bare hexagonal La2O3(0001), reaction La(HCOO)2* + HCOOH(g) → La(HCOO)3* + H* (on O) at a top La atom (originally bonded to 6 O), 1.20 nm² cell by r²SCAN+rVV10 (remark: not checked against measurements) => reaction energy of the ligand's uptake -2.18 eV
BaF2(111) surface, reaction Ba* + F* + HI(g) → BaI* + HF(g) at a top Ba atom (originally bonded to 7 F), lateral cell area of 1.48 nm² by RPBE//r²SCAN+rVV10 (remark: not checked against measurements) => reaction energy of the ligand's uptake -0.11 eV